Computed values

Within rev-vdW-DF2, CH₃C(CH₃)O* on Mo(110) is found to have a minimum adsorbate–surface C–Mo distance of 2.19 angstrom, a minimum adsorbate–surface O–Mo distance of 2.14 angstrom, a longest C-C bond length in the adsorbate of 1.51 angstrom and a d(C–O) in the adsorbate of 1.47 angstrom.